Calculated properties

[HSE12s] Sc2Pd2ZnAu (space group Amm2, orthorhombic): average volume per atom = 17 Å3/atom
[HSE06 hybrid DFT] Ba2CaB2Se6 (space group C2/m): mean nearest-neighbour distance of Se = 1.944 angstrom
[PET-MAD-S 1.6 (machine-learned potential)] TiVNb6 (space group P4/mmm, tetragonal): K_0 = 124 GPa
[r2SCAN meta-GGA] half-Heusler YPdSb: average volume per atom = 24 Å3/atom